Simulation summary

| compound | space group | system | theory | remark | result |
|---|---|---|---|---|---|
| C2 Hf1 Ta1 | R-3m, #166 | - | PBEsol | - | density of electronic states g(E) within roughly 0.2 eV on either side of the Fermi level 0.277 states/eV per atom; mean magnitude of the group velocity on the Fermi surface 7.454 10⁵ m/s |
| bcc tantalum | - | - | LDA (VWN) | - | density of electronic states g(E) within roughly 0.2 eV on either side of the Fermi level 1.321 states/eV per atom; mean magnitude of the group velocity on the Fermi surface 6.128 10⁵ m/s |
| NbCd3 | Pm-3m | (111) surface, 12.2 Å film | BLYP | - | density of electronic states g(E) within roughly 0.2 eV on either side of the Fermi level 1.048 states/eV per atom |
| C1 Ge2 Si3(100) surface | I-4m2, #119 | film thickness 9.1 Å | LDA | - | density of electronic states g(E) within roughly 0.2 eV on either side of the Fermi level 0.255 states/eV per atom |
| Cd1 Hf1 | - | (110)-cut slab, t_film ≈ 9 Å, surface ∥ parent {100}_cubic, outermost Cd → Li | PBEsol | - | density of electronic states g(E) within roughly 0.2 eV on either side of the Fermi level 1.071 states/eV per atom |
| B1 scandium nitride(110) surface | - | film thickness 11.2 Å | RPBE | doubtful | density of electronic states g(E) within roughly 0.2 eV on either side of the Fermi level 0.048 states/eV per atom |
| As1 Ga2 Sb1 | P4mm, #99 | 2D sheet, 3L | LDA | - | density of electronic states g(E) within roughly 0.2 eV on either side of the Fermi level 0.269 states/eV per atom |
| C1 N5 Ti6(010) surface | C2/m, #12 | film thickness 13.6 Å | optB88-vdW | - | density of electronic states g(E) within roughly 0.2 eV on either side of the Fermi level 0.400 states/eV per atom |
| Si4 Ta1 W1(010) surface | Cmmm, #65 | film thickness 12.0 Å | r²SCAN | - | density of electronic states g(E) within roughly 0.2 eV on either side of the Fermi level 0.331 states/eV per atom |
| Ni3Zn2Ga | P4/mmm | (110) surface, 3.9 Å film | PBE | - | density of electronic states g(E) within roughly 0.2 eV on either side of the Fermi level 0.657 states/eV per atom |
| Ge1 Pt4 Si1(100) surface | C2/m, #12 | film thickness 6.6 Å | r²SCAN+SOC | doubtful | density of electronic states g(E) within roughly 0.2 eV on either side of the Fermi level 0.223 states/eV per atom |
| C1 Hf1 N1 Ti1(110) surface | P4/mmm, #123 | film thickness 4.5 Å | PBE | - | density of electronic states g(E) within roughly 0.2 eV on either side of the Fermi level 0.324 states/eV per atom |
| In1 Ni2 Ti2(100) surface | P42/mnm, #136 | film thickness 13.7 Å | PBEsol | - | density of electronic states g(E) within roughly 0.2 eV on either side of the Fermi level 0.922 states/eV per atom |
| Al2 Si1 | P-3m1, #164 | - | LDA (VWN) | - | density of electronic states g(E) within roughly 0.2 eV on either side of the Fermi level 0.403 states/eV per atom; mean magnitude of the group velocity on the Fermi surface 13.63 10⁵ m/s |
| AgCd | Pm-3m | (110) surface, 11.7 Å film | WC | - | density of electronic states g(E) within roughly 0.2 eV on either side of the Fermi level 0.372 states/eV per atom |
| Ga1 Zr2(100) surface | I4/mcm, #140 | film thickness 13.2 Å | r²SCAN | - | density of electronic states g(E) within roughly 0.2 eV on either side of the Fermi level 0.861 states/eV per atom |
| Au3Cu | Pm-3m | (111) surface, 9.2 Å film | PBE | - | density of electronic states g(E) within roughly 0.2 eV on either side of the Fermi level 0.222 states/eV per atom |
| As1 Nb1 Si1(100) surface | P4/nmm, #129 | film thickness 7.0 Å | PBE | - | density of electronic states g(E) within roughly 0.2 eV on either side of the Fermi level 0.578 states/eV per atom |
| γ-TiCu(100) surface | P4/nmm, #129 | film thickness 6.2 Å | PW91 | - | density of electronic states g(E) within roughly 0.2 eV on either side of the Fermi level 1.068 states/eV per atom |
| Au1 Pd1(11-20) surface | R-3m, #166 | film thickness 5.6 Å | rSCAN | doubtful | density of electronic states g(E) within roughly 0.2 eV on either side of the Fermi level 0.906 states/eV per atom |
| Ni2 Sc1 Si2 | I4/mmm, #139 | - | r²SCAN | - | density of electronic states g(E) within roughly 0.2 eV on either side of the Fermi level 0.657 states/eV per atom |
| khatyrkite (Al2Cu) | - | (100) slab, film thickness 15.2 Å | LDA | - | density of electronic states g(E) within roughly 0.2 eV on either side of the Fermi level 0.376 states/eV per atom |
| o-zirconium ruthenium phosphide(010) surface | - | film thickness 7.7 Å | PBEsol | - | density of electronic states g(E) within roughly 0.2 eV on either side of the Fermi level 0.710 states/eV per atom |
| Al1 Ge1 Sr1 | - | (11-20)-cut slab, ca. 11 Å thick, in the ordered crystal's own setting, outermost Al sites occupied by Ga | r²SCAN | - | density of electronic states g(E) within roughly 0.2 eV on either side of the Fermi level 0.393 states/eV per atom |
| VSe2 | P-3m1 | sheet, 2 layers | r²SCAN | not the ground state | density of electronic states g(E) within roughly 0.2 eV on either side of the Fermi level 0.424 states/eV per atom; electron spin polarization in an energy window around EF 40.98 %; maximum local spin moment 1.089 μ_B |
| Co1 Cu1 Ni1(100) surface | C2/m, #12 | film thickness 12.2 Å | PBEsol | - | density of electronic states g(E) within roughly 0.2 eV on either side of the Fermi level 1.110 states/eV per atom; electron spin polarization in an energy window around EF -68.81 %; maximum local spin moment 1.825 μ_B |
| Al1 Co1 Nb1 Ru1(110) surface | P4mm, #99 | film thickness 6.5 Å | PBE | doubtful | density of electronic states g(E) within roughly 0.2 eV on either side of the Fermi level 0.539 states/eV per atom |
| NiAl3 (nickel trialuminide) | R-3m, #166 | (11-20) slab, film thickness 7.1 Å | PBEsol | - | density of electronic states g(E) within roughly 0.2 eV on either side of the Fermi level 0.486 states/eV per atom |
| CoWP | Pnma | (001) surface, 6.7 Å film | r²SCAN | - | density of electronic states g(E) within roughly 0.2 eV on either side of the Fermi level 0.560 states/eV per atom |
| Cu2 Ni1(100) surface | Immm, #71 | film thickness 3.7 Å | PBEsol | doubtful | density of electronic states g(E) within roughly 0.2 eV on either side of the Fermi level 0.903 states/eV per atom |
| D019 Ti3In(0001) surface | P63/mmc, #194 | film thickness 9.5 Å | r²SCAN | - | density of electronic states g(E) within roughly 0.2 eV on either side of the Fermi level 1.542 states/eV per atom |
| hcp Hf | P63/mmc | - | WC | - | density of electronic states g(E) within roughly 0.2 eV on either side of the Fermi level 0.805 states/eV per atom; mean magnitude of the group velocity on the Fermi surface 3.953 10⁵ m/s |